DFT results

tetragonal Sr2HfZrO6 (I4/m) by mBEEF (remark: doubtful: the cell and its end members may not have kept one structure) -> energy of mixing from SrHfO3 and SrZrO3 in the I4/mcm structure -0.134 meV/atom